First-principles data

BaCd2PtSi (I4mm) / DFT (PBEsol) / cell volume per atom: 22.9 Å^3/atom
Pd8CuAu (Cmmm) / EAM (force field) / cell volume per atom: 14.7 Å^3/atom